DFT (r2SCAN) gives MoRh2Zn (P4/mmm) an energy of formation of -0.34 eV per atom. r2SCAN+rVV10+SOC predicts that SnReS4 (Cm) has an energy of formation of -0.34 eV per atom. DFT (r2SCAN) predicts that ordered Ir2PdIn0.5Ga2.5 (I4/mmm) has an energy of formation of -0.42 eV per atom. MS0 predicts that CdSrMgMoO6 (F-43m) has an energy of formation of -2.24 eV per atom. hybrid DFT (HSE06) gives Al4NPSbAs (I-4) an energy of formation of -0.62 eV per atom. DFT (LDA) gives AgSbS (Pmn2_1) an energy of formation of -0.10 eV per atom. hybrid DFT (HSE06) gives NbTiMo2Si4 (Pm) (remark: doubtful: it includes the strain energy of another functional's geometry) an energy of formation of -0.51 eV per atom. DFT-PBEsol gives Pt2InSn (P4/mmm) an energy of formation of -0.32 eV per atom. hybrid DFT (HSE06) predicts that Cd6ZnSe7 (R3m) has an energy of formation of -0.77 eV per atom. DFT (r2SCAN) gives In2AlN2P (P3m1) an energy of formation of -0.33 eV per atom. DFT-PBEsol gives Zr2NbN (P6_3/mmc) an energy of formation of -0.84 eV per atom. PET-OMAD-S (machine-learned potential) gives NbV2C2 (R-3m) an energy of formation of -0.55 eV per atom. DFT (r2SCAN) predicts that indium oxide (R3m) has an energy of formation of -1.77 eV per atom. When In2O3 (Ia-3) is measured, the formation enthalpy is -930.9 kJ/mol (298 K). PET-OMat-S (machine-learned potential) gives Ta2RhCo (P4/mmm) an energy of formation of -0.30 eV per atom. DFT (r2SCAN) predicts that Al5N3PAs (Imm2) has an energy of formation of -0.95 eV per atom. DFT (LDA) predicts that Sn3SbO4F3 (R3) (remark: doubtful: it includes the strain energy of another functional's geometry) has an energy of formation of -1.86 eV per atom. RPA@r2SCAN predicts that NiAs-type MgSe (P63/mmc) has an energy of formation of -1.51 eV per atom. Measurements on MgSe (phase not stated) find a formation enthalpy of -65.2 kcal/mol (298 K). DFT-PBEsol gives K2ScInCl6 (R-3) an energy of formation of -1.86 eV per atom. MS2 predicts that NbRhPb (F-43m) (remark: doubtful: it includes the strain energy of another functional's geometry) has an energy of formation of -0.22 eV per atom. optPBE-vdW predicts that LaYGe2 (Amm2) has an energy of formation of -0.84 eV per atom. DFT (r2SCAN) gives Sc2HfN (Immm) an energy of formation of -1.02 eV per atom. BEEF-vdW predicts that LaPdZn2Al (Imm2) has an energy of formation of -0.54 eV per atom. vdW-DF2 predicts that CaCrMnP2 (I-4m2) (remark: doubtful: it includes the strain energy of another functional's geometry) has an energy of formation of -0.57 eV per atom. r2SCAN+D4 predicts that ordered Cd0.6Zn0.4Se0.6Te0.4 (Cm) (remark: doubtful: it includes the strain energy of another functional's geometry) has an energy of formation of -0.66 eV per atom. hybrid DFT (HSE06) predicts that Ge3S2Se (Cmcm) (remark: doubtful: it includes the strain energy of another functional's geometry) has an energy of formation of -0.13 eV per atom. DFT (r2SCAN) predicts that Sc2PtO2 (I4/mmm) has an energy of formation of -2.72 eV per atom. r2SCAN+D4 gives Na2TlBiI6 (R3) (remark: doubtful: it includes the strain energy of another functional's geometry) an energy of formation of -1.13 eV per atom. hybrid DFT (HSE06) predicts that ZnGaAlS4 (I-4) has an energy of formation of -1.02 eV per atom. hybrid DFT (HSE06) predicts that Ti6As (P-31m) has an energy of formation of -0.15 eV per atom. hybrid DFT (HSE06) predicts that ordered MgPbS0.5Se1.5 (P3m1) has an energy of formation of -0.90 eV per atom. MS2 predicts that CuZnInSe3 (Cm) (remark: doubtful: it includes the strain energy of another functional's geometry) has an energy of formation of -0.47 eV per atom. DFT (LDA) gives Ta2RhRu (P4/mmm) an energy of formation of -0.35 eV per atom.